Simulation summary

Crystal & Space group & System & Functional & ¹¹B nuclear quadrupole coupling eQV_zz/h [MHz] & Voronoi atomic spin population ρ [electrons] \\
\hline
h-BN & P6$_3$/mmc & defect pair of B-site Be and a vacancy on the B sublattice, at the measured lattice, charge -1, spin 1/2, about C1 symmetry, nucleus: B with 3 N at 1.42 to 1.50 Å, 4.08 Å from the atom with the most spin & r²SCAN on HSE06 geometries & 3.22 & 0.009 \\